{"formula": "dissociative attachment (e + CuH → Cu⁻ + H, gas phase)", "xc": "ωB97M-V//ωB97X-D3(BJ)", "remark": "not checked against measurements", "thermodynamic threshold energy at 0 K [eV]": 1.67}
{"formula": "NH3 adsorbed on Al-terminated RuAl(100)", "xc": "r2SCAN+rVV10//rev-vdW-DF2", "remark": "the same calculation in rev-vdW-DF2 missed its lab check", "binding energy to the surface (negative if bound) [eV]": -1.00}
{"formula": "structurally rearranged model of a-Si3N4 with F and NH species", "case": "recoil ejection of SiF from the surface, kick along the outward normal to the group SiF as a whole, which has 3 Si-N bonds to the surface and whose Si lies 1.49 Å below the highest atom, 1.16 nm² cell at 0 K, one trajectory after a recoil of 16.52 eV", "xc": "r2SCAN molecular dynamics", "remark": "a learned potential made the glass", "magnetic moment summed over the atomic spheres of the SiF at 81.41 fs [Bohr magnetons]": 0.15, "magnetic moment summed over the atomic spheres of the SiF at 103.91 fs [Bohr magnetons]": 0.18}
{"formula": "gaseous CrBr4", "case": "name: chromium tetrabromide", "xc": "B2GP-PLYP-D3(BJ)//ωB97X-D3(BJ)", "remark": "not checked against measurements; the double hybrid and the other functionals disagree; spin-contaminated", "vertical ionisation energy (VIE) [eV]": 10.95}